BaBiO2Cl(100) surface [Cmcm], 5.8 Å slab | DFT (r2SCAN) | ionization energy 6.45 eV
WMoTe4 [Pmma], sheet, 1 layer | DFT (PBEsol) | ionization energy 4.74 eV
MgCd2ZnS4 [P3m1], (11-20) surface, 4.0 Å film | DFT (PBEsol) | ionization energy 6.35 eV
ordered ZnS0.4Se0.4Te0.2(010) surface [Imm2], 4.0 Å slab | DFT (PBEsol) | ionization energy 5.21 eV
titanium oxide TiO2 [P6_222], (10-11) surface, 7.8 Å slab | DFT (r2SCAN) | ionization energy 8.24 eV; vs measured: TiO2 (phase not stated): ionisation energy 7.3 eV
CuGaSSe(11-20) surface [P3m1], 7.7 Å slab | DFT (PBEsol) | ionization energy 5.17 eV
Cd2MgS3 [P3m1], (11-20) surface, 4.1 Å film | TPSS | ionization energy 6.22 eV
ordered Mg0.5Cd0.5S0.5Se0.5(11-20) surface [P3m1], 10.4 Å slab | DFT (r2SCAN) | ionization energy 6.17 eV
wurtzite ZnS [P63mc], (11-20) surface, 3.8 Å film | PBEsol+D3(BJ) | ionization energy 6.31 eV; vs measured: ZnS (phase not stated): ionisation energy 7.6 eV
zinc tungsten oxide ZnWO4, (001) surface slab, ≈7 Å thick, O → Se substitution at the outermost O sites | DFT (PBEsol) | ionization energy 4.78 eV
yttrium niobium oxide YNbO4 [P2/c], (001) surface, 10.5 Å slab | HSE06@PBE | ionization energy 8.40 eV
ordered Ba0.5Sr0.5ZnOS(010) surface [Amm2], 9.6 Å slab | DFT (PBE) | ionization energy 4.25 eV
quartz-type GeO2(0001) surface, 7.7 Å slab | DFT (r2SCAN) | ionization energy 8.65 eV
ordered InP0.5As0.5(100) surface [Pmn2_1], 8.6 Å slab | WC | ionization energy 5.06 eV
ordered CrI0.5Cl2.5, two-dimensional (2D) nanosheet | DFT (r2SCAN) (remark: doubtful) | ionization energy 7.13 eV
ordered Hf0.75Zr0.25Se1.25S0.75, two-dimensional (2D) nanosheet | rev-vdW-DF2 | ionization energy 5.96 eV
LiBeAs [P4/nmm], (100) surface, 7.5 Å film | DFT (PBE) | ionization energy 4.11 eV
rock-salt BaO(001) surface, 5.5 Å slab | DFT (PBEsol) | ionization energy 3.02 eV; vs measured: BaO (Fm-3m): ionisation energy 5 eV (photoemission threshold)
ordered Sn0.25Ge0.75I2 [R-3m], two-dimensional (2D) nanosheet, 1L | rVV10 | ionization energy 5.87 eV
γ-InSe [R3m], sheet, 3 layers | PBE0@PBE | ionization energy 6.11 eV
Mg3SSe2(100) surface [I-4m2], 4.1 Å slab | HSE06@PBE | ionization energy 6.79 eV
zinc-blende GaAs(110) surface [F-43m], 10.2 Å slab | HSE06@PBE | ionization energy 5.28 eV; vs measured: ionisation energy 5.47 eV (single crystal, (110) face, cleaved surface, photoelectric yield spectra)
ZrMo2O8 [P-3m1], sheet, 2 layers | r²SCAN+rVV10 | ionization energy 9.21 eV
α-cristobalite-like CO2(001) surface, 8.5 Å slab | B3LYP | ionization energy 10.70 eV